First-principles data

Calculations on substitutional phosphorus on the nitrogen site (P_N) in hexagonal Zr₃InN₂ in P6₃/mmc (1 in every 12 substituted) with SevenNet-l3i5 (machine-learned potential) yield a ΔE_sub of 1.40 eV.